{"compound": "SiCl4 adsorbed on bare Ru(10-10)", "system": "coverage 1.09 per nm², intact", "method": "r2SCAN+rVV10", "remark": "at best metastable, as a reacted form is lower in r2SCAN+rVV10", "substrate deformation energy E_def,sub [eV]": 0.21, "molecular deformation energy on adsorption [eV]": 5.34, "E_int between the deformed adsorbate and surface [eV]": -8.59, "Ec^nl contribution to E_ads [eV]": -0.77, "change in zero-point energy upon adsorption [eV]": -0.03, "maximum harmonic frequency of the adsorbate [cm⁻¹]": 377}
{"compound": "AlMe2(OiPr) adsorbed on hydroxylated anatase TiO2(001), with 4.7 terminal OH per nm²", "system": "undissociated, 0.78 molecules/nm²", "method": "r2SCAN+rVV10", "remark": "the real surface's reconstruction is left out", "substrate deformation energy E_def,sub [eV]": 1.12, "molecular deformation energy on adsorption [eV]": 0.81, "E_int between the deformed adsorbate and surface [eV]": -4.28, "Ec^nl contribution to E_ads [eV]": -0.56}
{"compound": "1,3-diisopropyltriazene adsorbed on hydroxylated α-Al2O3(0001), with 15.3 bridging OH per nm²", "system": "undissociated, 0.73 molecules/nm²", "method": "r2SCAN+rVV10", "substrate deformation energy E_def,sub [eV]": 0.11, "molecular deformation energy on adsorption [eV]": 0.08, "E_int between the deformed adsorbate and surface [eV]": -1.29, "Ec^nl contribution to E_ads [eV]": -0.52}
{"compound": "HfCp2Cl2 adsorbed on bare Mo(110)", "system": "undissociated, 0.89 molecules/nm²", "method": "r2SCAN+rVV10", "remark": "at best metastable, as a reacted form is lower in r2SCAN+rVV10", "substrate deformation energy E_def,sub [eV]": 0.13, "molecular deformation energy on adsorption [eV]": 1.54, "E_int between the deformed adsorbate and surface [eV]": -4.11, "Ec^nl contribution to E_ads [eV]": -1.09}
{"compound": "In(acac)3 adsorbed on α-cristobalite SiO2(101) with 4.9 single silanols per nm²", "system": "undissociated, 0.61 molecules/nm²", "method": "r2SCAN+rVV10", "substrate deformation energy E_def,sub [eV]": 0.25, "molecular deformation energy on adsorption [eV]": 0.08, "E_int between the deformed adsorbate and surface [eV]": -1.82, "Ec^nl contribution to E_ads [eV]": -0.61}
{"compound": "atomic Cl adsorbed on a free monolayer of h-BN", "system": "0.74 adsorbates per nm²", "method": "r2SCAN+rVV10", "substrate deformation energy E_def,sub [eV]": 0.05, "E_int between the deformed adsorbate and surface [eV]": -0.70, "Ec^nl contribution to E_ads [eV]": -0.10, "change in zero-point energy upon adsorption [eV]": 0.02, "maximum harmonic frequency of the adsorbate [cm⁻¹]": 153}
{"compound": "SiF4 on clean Si0.5Ge0.5(100)-p(2×2) with buckled dimers", "system": "undissociated, 0.82 molecules/nm²", "method": "r2SCAN+rVV10", "remark": "one random arrangement of the alloy; at best metastable, as a reacted form is lower in r2SCAN+rVV10", "substrate deformation energy E_def,sub [eV]": 0.00, "molecular deformation energy on adsorption [eV]": 0.00, "E_int between the deformed adsorbate and surface [eV]": -0.32, "Ec^nl contribution to E_ads [eV]": -0.17, "change in zero-point energy upon adsorption [eV]": 0.01, "maximum harmonic frequency of the adsorbate [cm⁻¹]": 1020}
{"compound": "NH2 adsorbed on θ-TaN(0001), with a full layer of NH in the places of the next N", "system": "coverage 1.12 per nm², intact", "method": "r2SCAN+rVV10", "remark": "the program warned about an electronic state; an idealized termination; at best metastable, as a reacted form is lower in r2SCAN+rVV10; a bond of the surface opens", "substrate deformation energy E_def,sub [eV]": 1.51, "molecular deformation energy on adsorption [eV]": 0.01, "E_int between the deformed adsorbate and surface [eV]": -2.55, "Ec^nl contribution to E_ads [eV]": -0.17, "change in zero-point energy upon adsorption [eV]": 0.23, "maximum harmonic frequency of the adsorbate [cm⁻¹]": 3438}
{"compound": "PCl3 adsorbed on Si(100)-(2×1), with one Cl on each dimer atom", "system": "coverage 0.85 per nm², intact", "method": "r2SCAN+rVV10", "substrate deformation energy E_def,sub [eV]": 0.00, "molecular deformation energy on adsorption [eV]": 0.00, "E_int between the deformed adsorbate and surface [eV]": -0.30, "Ec^nl contribution to E_ads [eV]": -0.21, "change in zero-point energy upon adsorption [eV]": 0.01, "maximum harmonic frequency of the adsorbate [cm⁻¹]": 496}
{"compound": "HexSH adsorbed on 4H-SiC(0001), with one OH on each top Si atom", "system": "undissociated, 0.56 molecules/nm²", "method": "r2SCAN+rVV10", "remark": "an idealized termination", "substrate deformation energy E_def,sub [eV]": 0.06, "molecular deformation energy on adsorption [eV]": 0.01, "E_int between the deformed adsorbate and surface [eV]": -0.69, "Ec^nl contribution to E_ads [eV]": -0.42}
{"compound": "InMe3 adsorbed on hydroxylated hexagonal La2O3(0001), with 10.0 OH per nm²", "system": "undissociated, 0.83 molecules/nm²", "method": "r2SCAN+rVV10", "remark": "one of several forms of this termination; the surface is metastable, as it has a lower form; a bond of the surface opens", "substrate deformation energy E_def,sub [eV]": 0.24, "molecular deformation energy on adsorption [eV]": 0.22, "E_int between the deformed adsorbate and surface [eV]": -2.07, "Ec^nl contribution to E_ads [eV]": -0.36}
{"compound": "adsorption system of Cl2 on hydroxylated Y2O3(111) (bixbyite), 3.1 bridging OH nm^-2", "system": "undissociated, 0.52 molecules/nm²", "method": "r2SCAN+rVV10", "remark": "partly dissociated, with a bond stretched by over 18%", "substrate deformation energy E_def,sub [eV]": 0.68, "molecular deformation energy on adsorption [eV]": 0.95, "E_int between the deformed adsorbate and surface [eV]": -2.99, "Ec^nl contribution to E_ads [eV]": -0.22, "change in zero-point energy upon adsorption [eV]": 0.03, "maximum harmonic frequency of the adsorbate [cm⁻¹]": 364}
{"compound": "Si2Cl6 on clean CoSi2(111) with a Si-Co-Si trilayer termination", "system": "undissociated, 0.91 molecules/nm²", "method": "r2SCAN+rVV10", "remark": "at best metastable, as a reacted form is lower in r2SCAN+rVV10", "substrate deformation energy E_def,sub [eV]": 0.00, "molecular deformation energy on adsorption [eV]": 0.07, "E_int between the deformed adsorbate and surface [eV]": -0.56, "Ec^nl contribution to E_ads [eV]": -0.44}
{"compound": "GaEt3 adsorbed on bare Rh(111)", "system": "undissociated, 1.01 molecules/nm²", "method": "r2SCAN+rVV10", "remark": "at best metastable, as a reacted form is lower in r2SCAN+rVV10", "substrate deformation energy E_def,sub [eV]": 0.05, "molecular deformation energy on adsorption [eV]": 0.19, "E_int between the deformed adsorbate and surface [eV]": -1.28, "Ec^nl contribution to E_ads [eV]": -0.64}
{"compound": "CF4 adsorbed on β-Si3N4(0001) with 6.0 OH and 6.0 NH per nm²", "system": "coverage 0.67 per nm², intact", "method": "r2SCAN+rVV10", "remark": "the surface is metastable, as it has a lower form", "substrate deformation energy E_def,sub [eV]": 0.00, "molecular deformation energy on adsorption [eV]": 0.00, "E_int between the deformed adsorbate and surface [eV]": -0.29, "Ec^nl contribution to E_ads [eV]": -0.18, "change in zero-point energy upon adsorption [eV]": 0.02, "maximum harmonic frequency of the adsorbate [cm⁻¹]": 1256}
{"compound": "HfI4 adsorbed at the bare (001) face of monoclinic WO3", "system": "undissociated, 0.92 molecules/nm²", "method": "r2SCAN+rVV10", "substrate deformation energy E_def,sub [eV]": 0.57, "molecular deformation energy on adsorption [eV]": 0.59, "E_int between the deformed adsorbate and surface [eV]": -2.96, "Ec^nl contribution to E_ads [eV]": -0.70, "change in zero-point energy upon adsorption [eV]": 0.01, "maximum harmonic frequency of the adsorbate [cm⁻¹]": 203}
{"compound": "Hf(NMe2)4 adsorbed on chlorinated monoclinic HfO2(-111), with 2.3 terminal Cl and 6.9 bridging Cl per nm²", "system": "coverage 0.76 per nm², intact", "method": "r2SCAN+rVV10", "substrate deformation energy E_def,sub [eV]": 0.01, "molecular deformation energy on adsorption [eV]": 0.05, "E_int between the deformed adsorbate and surface [eV]": -0.76, "Ec^nl contribution to E_ads [eV]": -0.61}
{"compound": "B2H6 adsorbed on AlN(0001), with NH2 on three in four of the top Al atoms and NH3 on the rest", "system": "coverage 1.00 per nm², intact", "method": "r2SCAN+rVV10", "remark": "the slab has an unscreened polarization field", "substrate deformation energy E_def,sub [eV]": 0.01, "molecular deformation energy on adsorption [eV]": 0.00, "E_int between the deformed adsorbate and surface [eV]": -0.28, "Ec^nl contribution to E_ads [eV]": -0.16}
{"compound": "Mo(CO)6 adsorbed on bare InP(110)", "system": "coverage 0.68 per nm², intact", "method": "r2SCAN+rVV10", "substrate deformation energy E_def,sub [eV]": 0.01, "molecular deformation energy on adsorption [eV]": 0.02, "E_int between the deformed adsorbate and surface [eV]": -0.67, "Ec^nl contribution to E_ads [eV]": -0.37}
{"compound": "AlMe2Cl adsorbed on fluorinated monoclinic ZrO2(001), with 7.5 bridging F per nm²", "system": "undissociated, 0.93 molecules/nm²", "method": "r2SCAN+rVV10", "substrate deformation energy E_def,sub [eV]": 0.51, "molecular deformation energy on adsorption [eV]": 0.64, "E_int between the deformed adsorbate and surface [eV]": -3.18, "Ec^nl contribution to E_ads [eV]": -0.39}
{"compound": "WCl5 on an otherwise clean Co(0001) surface", "system": "undissociated, 1.19 molecules/nm²", "method": "r2SCAN+rVV10", "substrate deformation energy E_def,sub [eV]": 0.27, "molecular deformation energy on adsorption [eV]": 2.38, "E_int between the deformed adsorbate and surface [eV]": -6.83, "Ec^nl contribution to E_ads [eV]": -0.92, "change in zero-point energy upon adsorption [eV]": 0.01, "maximum harmonic frequency of the adsorbate [cm⁻¹]": 344}
{"compound": "WCl6 adsorbate on TiN(111) capped with a saturated NH layer in place of the next N layer", "system": "undissociated, 1.08 molecules/nm²", "method": "r2SCAN+rVV10", "remark": "an idealized termination", "substrate deformation energy E_def,sub [eV]": 0.13, "molecular deformation energy on adsorption [eV]": 0.31, "E_int between the deformed adsorbate and surface [eV]": -2.61, "Ec^nl contribution to E_ads [eV]": -0.42}
{"compound": "OH adsorbed on bare amorphous InGaZnO4", "system": "coverage 0.86 per nm², intact", "method": "r2SCAN+rVV10", "remark": "the gap nearly closes, so it's sensitive to the cell and method; one small patch, and a learned potential made the glass", "substrate deformation energy E_def,sub [eV]": 1.61, "molecular deformation energy on adsorption [eV]": 0.01, "E_int between the deformed adsorbate and surface [eV]": -3.56, "Ec^nl contribution to E_ads [eV]": -0.08, "change in zero-point energy upon adsorption [eV]": 0.14, "maximum harmonic frequency of the adsorbate [cm⁻¹]": 3849}
{"compound": "GaMe3 adsorbed on bare GaN(10-10)", "system": "coverage 1.01 per nm², intact", "method": "r2SCAN+rVV10", "remark": "at best metastable, as a reacted form is lower in r2SCAN+rVV10", "substrate deformation energy E_def,sub [eV]": 0.16, "molecular deformation energy on adsorption [eV]": 0.56, "E_int between the deformed adsorbate and surface [eV]": -2.40, "Ec^nl contribution to E_ads [eV]": -0.47}
{"compound": "Co(CO)3(NO) on clean NiSi(010) (Pnma setting, b the shortest axis)", "system": "undissociated, 0.89 molecules/nm²", "method": "r2SCAN+rVV10", "remark": "partly dissociated, with a bond stretched by over 18%; the thin slab distorts; the surface is metastable, as it has a lower form; a bond of the surface opens", "substrate deformation energy E_def,sub [eV]": 0.44, "molecular deformation energy on adsorption [eV]": 4.41, "E_int between the deformed adsorbate and surface [eV]": -7.90, "Ec^nl contribution to E_ads [eV]": -0.63}